Calculated properties

At the LAK level, Mg<sub>3</sub>NiO<sub>4</sub> [Pm-3m, no. 221] shows a net spin moment of 0.00 μ_B/atom.